Compound & System & Theory & Remark & Result \\
\hline
Si(100)-(2×1), with one Cl on each dimer atom & etch step (*Si)2(*SiCl)SiCl + Cl(g) → (*Si)2SiCl2 + *SiCl• (Cl• breaking the Si-Si dimer bond; biaxially strained by -2%), 1.14 nm² cell & RPBE//r²SCAN+rVV10 & r2SCAN+rVV10 missed its lab check on barriers; a barrierless path may exist; its electronic state is in doubt; semilocal DFT tends to lower or remove radicals' barriers; the saddle may be that of another motion & E(TS) − E(adsorbed state) 0.28 eV; largest cumulative energy rise between any state and a later one on the reaction pathway 0.28 eV \\
(110)-oriented germanium in which every top surface atom carries one H atom & etch step (*Ge)(*GeH)GeBr2 + HBr(g) → (*Ge)GeBr3 + *GeH2 (HBr breaking the Ge-Ge chain bond; once the site has reacted with 1 HBr), in-plane cell area of 1.36 nm² & RPBE//r²SCAN+rVV10 & r2SCAN+rVV10 missed its lab check on barriers; other bonds change too & E_act (adsorbed reactants → TS) 0.35 eV; E_TS (relative to separated reactants) 0.41 eV; energy barrier for the reverse reaction 0.86 eV; overall forward barrier (maximum energy rise between any two states in reaction order) 0.41 eV \\
α-cristobalite SiO2(101) with 4.9 single silanols per nm² & reaction Sn-O-H* + SiMe3(NMe2) → Sn-O-SiMe3* + HNMe2 (next cycle's ligand exchange; following O-H* + SnCl4 → O-SnCl3* + HCl and then O-SnCl3* + H2O → O-SnCl2(OH)* + HCl and then O-SnCl2(OH)* + H2O → O-SnCl(OH)2* + HCl and then O-SnCl(OH)2* + H2O → O-Sn(OH)3* + HCl; the grafted Sn is bonded to one O and one OH of the surface), 1.63 nm² cell & RPBE//r²SCAN+rVV10 & r2SCAN+rVV10 missed its lab check on barriers; a barrierless path may exist; a higher saddle may lie on the way; the reference surface relaxed to a lower form; the saddle covers only a later part of the step; the starting fragment isn't quite the equation's & forward barrier relative to the initial state of the path 0.86 eV; energy of the transition state with respect to the infinitely separated reactants 0.76 eV \\
β-Si3N4(0001) with 6.0 OH and 6.0 NH per nm² & etch step (*N)2SiF2 + HF(g) → (*N)SiF3 + *NH (HF breaking the Si-N back bond; once the site has reacted with 1 HF; the site also has a dative bond to *NH2), 1.50 nm² cell & r²SCAN+rVV10 & this method missed its lab check on barriers; the saddle covers only part of the step; the surface is metastable, as it has a lower form & E_act (adsorbed reactants → TS) 0.73 eV; E_TS (relative to separated reactants) -0.02 eV; energy barrier for the reverse reaction 1.04 eV \\
aminated monoclinic HfO2(001), with 3.8 bridging NH2 and 3.8 bridging OH per nm² & reaction N-H* + ZnEt2 → N-ZnEt* + C2H6 (first ligand exchange), 1.06 nm² cell & HSE06-D3(BJ)//r²SCAN+rVV10 & r2SCAN+rVV10 missed its lab check on barriers & E_act (adsorbed reactants → TS) 1.48 eV; energy of the transition state with respect to the infinitely separated reactants 0.30 eV; transition-state energy relative to the adsorbed products 1.56 eV; overall energy barrier including desorption (largest rise from any state to a subsequent one) 1.48 eV \\
amorphous Y2Si2O7 & reaction Si-O + NH3 → Si-NH2 + H-O of one molecule with one Si-O bond, at one 1.65 Å bond picked for a low product, with the attacked Si bonded to 4 O, and the leaving O to 1 Si and 2 Y at angles of 92° and 122° to the bond & rev-vdW-DF2 on r²SCAN+rVV10 geometries & barely checked against measurements; a learned potential made the glass; other bonds change too; probably about 0.2 eV too low, to judge by coupled cluster on molecules; the search is unsure in glasses with a metal; includes the molecule's move from another atom, where it may react more easily & E_act with respect to the molecule's most favorable state next to the bond 0.73 eV \\
otherwise bare AlN(11-20) surface & reaction Cl* + H* → HCl(g) (recombinative desorption) at two bonded surface atoms (Al-Cl and N-H), simulation cell of area 1.07 nm² & rev-vdW-DF2//r²SCAN+rVV10 & r2SCAN+rVV10 missed its lab check on barriers; a lower path may exist; no saddle was found & reaction barrier 2.46 eV \\
α-Al2O3(0001) hydroxylated to 5.1 terminal OH and 5.1 bridging OH per nm² & etch step *Al + *OH + HBr(g) → *Al-Br + H2O(g) (HBr turning OH into H2O), in-plane cell area of 1.37 nm² & rev-vdW-DF2//r²SCAN+rVV10 & not checked against measurements; a barrierless path may exist; a higher saddle may lie on the way; other bonds change too; the saddle covers only a later part of the step & E_a from the start of the path 0.08 eV; E_TS (relative to separated reactants) -0.82 eV \\